We ran r²SCAN+rVV10 on triclinic S1 Se1 (P1, no. 1) and found that its electron effective mass m* is 0.71 m_e. We ran DFT-r2SCAN on orthorhombic Ge3 La1 N5 (P212121, no. 19) and found that its electron effective mass m* is 0.32 m_e. We ran r²SCAN+rVV10 on triclinic C16H16N6O12 (P-1, no. 2) and found that its electron effective mass m* is 3.70 m_e. When K3Cr11S18 (C2/m) is calculated with DFT-r2SCAN, the electron effective mass m* is 4.20 m_e. When tetragonal Cd1 F4 Pb1 (P4/mmm, no. 123) is calculated with DFT-r2SCAN, the electron effective mass m* is 0.50 m_e. We ran r²SCAN+rVV10 on trigonal Br1 Cs3 H2 (P-3m1, no. 164) and found that its electron effective mass m* is 0.53 m_e. When trigonal Ac3 Be2 Cr1 O8 (P-3m1, no. 164) is calculated with r²SCAN+U, the electron effective mass m* is 9.30 m_e. We ran r²SCAN+rVV10 on rhombohedral Bi1 Se3 Si1 (R-3, no. 148) and found that its electron effective mass m* is 0.21 m_e. When monoclinic C1 O3 Sr1 (P21/m, no. 11) is calculated with DFT-r2SCAN, the electron effective mass m* is 1.30 m_e. We ran DFT-r2SCAN on monoclinic F7 La5 O4 (C2, no. 5) and found that its electron effective mass m* is 5.60 m_e. We ran r²SCAN+rVV10 on tetragonal Mg1 Na2 Se4 Si1 (I-4, no. 82) and found that its electron effective mass m* is 0.26 m_e. When monoclinic Cl6 In1 Tl5 (C2/m, no. 12) is calculated with r²SCAN+rVV10, the electron effective mass m* is 0.34 m_e. We ran DFT-r2SCAN on monoclinic Au1 F8 Na2 (C2/m, no. 12) and found that its electron effective mass m* is 3.00 m_e. When triclinic C17H18N4S (P-1, no. 2) is calculated with r²SCAN+rVV10, the electron effective mass m* is 2.60 m_e. When RbAuSe2 (P4/mbm) is calculated with r²SCAN+rVV10, the electron effective mass m* is 0.66 m_e. When hexagonal Dy2 F2 O1 Se1 (P63/m, no. 176) is calculated with DFT-r2SCAN, the electron effective mass m* is 2.80 m_e. We ran DFT-r2SCAN on trigonal Bi1 La1 O6 Sn1 (P-31c, no. 163) and found that its electron effective mass m* is 0.63 m_e. We ran DFT-r2SCAN on monoclinic Li2 O4 Rb2 Rh1 (C2/m, no. 12) and found that its electron effective mass m* is 2.10 m_e. We ran r²SCAN+rVV10 on orthorhombic Ag1 Cs1 Se1 (Cmcm, no. 63) and found that its electron effective mass m* is 0.52 m_e. When Na4AgAuAs2 (C2/m) is calculated with DFT-r2SCAN, the electron effective mass m* is 0.25 m_e. We ran r²SCAN+rVV10 on Ag3ReBr7 (Cm) and found that its electron effective mass m* is 2.50 m_e. We ran r²SCAN+rVV10 on cubic Cl6 Cu1 Rb2 Sb1 (Fm-3m, no. 225) and found that its electron effective mass m* is 0.38 m_e. We ran r²SCAN+rVV10 on monoclinic Ba6 P3 Sb1 (P21/m, no. 11) and found that its electron effective mass m* is 0.59 m_e. When monoclinic C7H5Cl2NS (P21/c, no. 14) is calculated with r²SCAN+rVV10, the electron effective mass m* is 5.60 m_e.